Computed values

* silver zinc tin sulfide Ag2ZnSnS4 (Pc): an optimally tuned hybrid (PBE-based, with a spin-orbit correction) calculated Eg^dir − Eg (optimally tuned hybrid) 0.00 eV
* ordered Mg0.25Cd0.25Zn0.5P (P21): an optimally tuned hybrid (PBE-based, with a spin-orbit correction) calculated Eg^dir − Eg (optimally tuned hybrid) 0.22 eV
* beryllium vanadium nitride Be2VN3 (Cmc21): an optimally tuned hybrid (PBE-based) calculated Eg^dir − Eg (optimally tuned hybrid) 0.12 eV, tuned short-range Fock exchange fraction α 16.9 %, mean-square spread of the Wannier orbital chosen for optimal tuning 1.59 Å²
* scandium gallium aluminum nitride ScGaAlN3 (Cc): an optimally tuned hybrid (PBE-based, with a spin-orbit correction) calculated Eg^dir − Eg (optimally tuned hybrid) 0.00 eV
* Y3InN4 (I4/mmm): an optimally tuned hybrid (PBE-based, with a spin-orbit correction) calculated Eg^dir − Eg (optimally tuned hybrid) 0.00 eV
* In6Cu3TlSiTe13 (P1): an optimally tuned hybrid (PBE-based, with a spin-orbit correction) calculated Eg^dir − Eg (optimally tuned hybrid) 0.08 eV
* Zn3Si2O7 (P21): an optimally tuned hybrid (PBE-based, with a spin-orbit correction) calculated Eg^dir − Eg (optimally tuned hybrid) 0.00 eV
* rhombohedral TiBaO3 (R3m): an optimally tuned hybrid (PBE-based, with a spin-orbit correction) calculated Eg^dir − Eg (optimally tuned hybrid) 0.32 eV
* wolframite-type ScTaO4 (P2/c): an optimally tuned hybrid (PBE-based, with a spin-orbit correction) calculated Eg^dir − Eg (optimally tuned hybrid) 0.00 eV
* zinc-blende MgTe: an optimally tuned hybrid (PBE-based, with a spin-orbit correction) calculated Eg^dir − Eg (optimally tuned hybrid) 0.00 eV
* W2NaSbO8 (P1): an optimally tuned hybrid (PBE-based, with a spin-orbit correction) calculated Eg^dir − Eg (optimally tuned hybrid) 0.30 eV
* Ba4Al6O13 (C2): an optimally tuned hybrid (PBE-based, with a spin-orbit correction) calculated Eg^dir − Eg (optimally tuned hybrid) 0.06 eV
* cubic La2O3 (Ia-3): an optimally tuned hybrid (PBE-based, with a spin-orbit correction) calculated Eg^dir − Eg (optimally tuned hybrid) 0.12 eV
* gamma-BiB3O6: an optimally tuned hybrid (PBE-based, with a spin-orbit correction) calculated Eg^dir − Eg (optimally tuned hybrid) 0.00 eV
* ordered AgTa0.5Nb0.5O3 (R3): an optimally tuned hybrid (PBE-based, with a spin-orbit correction) calculated Eg^dir − Eg (optimally tuned hybrid) 0.05 eV
* InAlF4 (Pmc21): an optimally tuned hybrid (PBE-based, with a spin-orbit correction) calculated Eg^dir − Eg (optimally tuned hybrid) 0.67 eV
* potassium thallium lanthanum sulfide KTl2LaS3 (P21/m): an optimally tuned hybrid (PBE-based, with a spin-orbit correction) calculated Eg^dir − Eg (optimally tuned hybrid) 0.20 eV
* SiS2 (I-42d): an optimally tuned hybrid (PBE-based) calculated Eg^dir − Eg (optimally tuned hybrid) 0.02 eV, tuned short-range Fock exchange fraction α 33.4 %, mean-square spread of the Wannier orbital chosen for optimal tuning 1.91 Å²